We ran DFT (r2SCAN) on Ti5TaNb2 (space group Cm) and found that its mean Bader basin volume (Ti) is 13.3 Å³, its mean Bader basin volume (Ta) is 26.4 Å³ and its mean Bader basin volume (Nb) is 23.5 Å³.
We ran r2SCAN+rVV10 on AuSbSe (space group Pmn21) and found that its field gradient Vzz (Sb) is 22.0 ×10²¹ V/m², its field gradient's asymmetry (Sb) is 0.00, its quadrupole coupling size (Sb) is 289 MHz, its highest NQR line (Sb) is 86.8 MHz, its field gradient Vzz (Se) is 16.3 ×10²¹ V/m² and its field gradient's asymmetry (Se) is 0.20.
When Ca<sub>4</sub>MgCu (space group F-43m, no. 216) is calculated with DFT (r2SCAN) (remark: metallic, and in good metals electrons carry most of the heat), the bulk over shear modulus is 2.29, the longitudinal sound speed is 4.43 km/s, the transverse sound speed is 2.33 km/s, the mean sound speed is 2.60 km/s, the Debye temperature is 244 K and the minimum lattice thermal conductivity is 0.50 W/(m K).
We ran DFT (r2SCAN) on Zr<sub>5</sub>CoRu<sub>4</sub> (space group P4/mmm, no. 123) and found that its unscreened plasma energy of free electrons is 4.13 eV, its least unscreened plasma energy over polarisations is 3.52 eV, its lowest plasmon is 12.68 eV, its sunlight absorbed by an opaque piece is 45 %, its daylight through a 10 nm film is 22 % and its width of hyperbolic range is 0.00 eV.
When CrOF (space group P21/c) is calculated with r2SCAN+U, the mean spins with what they induce (Cr) is 3 μB.
When AgMnO<sub>3</sub> (space group Cmmm, no. 65) is calculated with r2SCAN+U, the mean Bader basin volume (Ag) is 14.8 Å³, the mean Bader basin volume (Mn) is 6.9 Å³ and the mean Bader basin volume (O) is 10.9 Å³.
When SrCu<sub>6</sub>Zn<sub>6</sub> (space group Immm, no. 71) is calculated with DFT (r2SCAN), the energy of formation is -0.11 eV per atom.
When Cs<sub>2</sub>Pb<sub>2</sub>TeS<sub>2</sub> (space group C2/m, no. 12) is calculated with r2SCAN+rVV10, the hole mass (at 18° from the normal to the bc plane) is 1.5 m_e, the hole mass (along b) is 2.1 m_e and the hole mass (at 18° from c) is 11 m_e.